Computed values

According to HISS, a-Al2O3/a-InGa3Zn2O8 interface with a nearby oxygen vacancy (site in the amorphous InGa3Zn2O8 film, 4.0 Å off interface 1, bonds to 2 gallium and 1 indium) (remark: one site in one model; a metastable level in HSE06; the same calculation in HSE06 missed its lab check) has a thermodynamic transition level ε(+1/0) relative to the valence band maximum of amorphous InGa3Zn2O8 of 2.69 eV. According to TASK, N substituting for O, with H added, near the a-HfO2/a-InGa3Zn2O8 interface (6.4 Å deep in a-InGa3Zn2O8, measured from interface 1) (remark: one site in one model; the passivant doesn't stay bonded at the defect; includes a wider rearrangement of the stack; its depth differs with its charge; the same calculation in HSE06 missed its lab check) has a thermodynamic transition level ε(+2/0) relative to the valence band maximum of amorphous InGa3Zn2O8 of 0.03 eV.